Q: What does r2SCAN+rVV10 give for the etch step *ZnCl + HCl(g) → *ZnCl-Cl + H (on 1 S) (HCl splitting its H-Cl bond; once the site has reacted with 1 HCl) on bare zinc-blende ZnS(110) (1.22 nm² cell) (remark: the saddle covers only a later part of the step)?
A: The Zn-Cl distance at the transition state (a bond that the reaction forms) is 2.35 Å, the Cl-H distance at the transition state (a bond that the reaction breaks) is 1.58 Å and the lower bound on the transition state's imaginary frequency is 149 cm-1.